Q: What does r²SCAN give for TiNaSSe (Pmm2) (+3% biaxial strain in (001), no Poisson relaxation)?
A: The magnetic moment per atom is 0.2 Bohr magnetons per atom.

Task: estimate the PBE result for CrBaO2 (P4/mmm) (under biaxial strain of -1% in the (001) plane).
Answer: magnetic moment per atom 0.0 Bohr magnetons per atom

Q: What does PBE give for iron monoaluminide (FeAl) (Pm-3m) (under biaxial strain of -1% in the (001) plane)?
A: The magnetic moment per atom is 0.4 Bohr magnetons per atom.

Task: estimate the PBE result for Ni2CoRu (F-43m).
Answer: magnetic moment per atom 1.1 Bohr magnetons per atom

Task: estimate the PBE result for PdCoFe2 (P4/mmm).
Answer: magnetic moment per atom 1.9 Bohr magnetons per atom

Task: estimate the r²SCAN result for Fe3MnZn2O8 (C2/m).
Answer: magnetic moment per atom 0.1 Bohr magnetons per atom

Task: estimate the PBE result for Co6MoW (P-6m2) (under uniaxial strain of +3% in the [11-20] direction, other dimensions fixed).
Answer: magnetic moment per atom 0.2 Bohr magnetons per atom

Task: estimate the PBE result for VTiO4 (Pc) (under uniaxial strain of +1.5% in the [001] direction, other dimensions fixed).
Answer: magnetic moment per atom 0.2 Bohr magnetons per atom